DFT results

## Mg2MnGaN4 (Pmn2_1, no. 31), Ga_Mn^× defect, 32 atoms/cell
r2SCAN+rVV10 results
cell spin magnetic moment: 4 μB
maximum site-projected spin moment: 1.598 μB

## La3IrAu (Cmcm, no. 63), V_Ir^× defect, 30 atoms/cell
PBEsol results
N(E) within ~0.4 eV of EF: 1.093 states/eV per atom

## YFBr2, V_Br^× defect in a sheet, 36 atoms/cell
AM05 results
cell spin magnetic moment: 0.991 μB
maximum site-projected spin moment: 0.374 μB

## LaPdCuGa (R3m, no. 160), (11-20) surface, slab thickness = 8.7 Å
HSE06 results
computed energy band gap: 0.00 eV